DFT results

| Formula | System | Functional | Remark | net spin moment of the cell at charge +2 [μ_B] | Closest-neighbor bond length of the S atom, to C, charge state +2 [Å] | Atomic charge of S in the intrinsic atomic orbital basis, charge state +2 [e] |
|---|---|---|---|---|---|---|
| an O vacancy with added S near the interface of SiO2 on the polar faces of 4H-SiC | 0.9 Å into the amorphous SiO2 from interface 1, the Si face, (0001), of 4H-SiC against SiO2 | HSE06 | one site in one model; its rebonding leaves an atom further out short of a bond | 0.00 | 1.903 | 0.05 |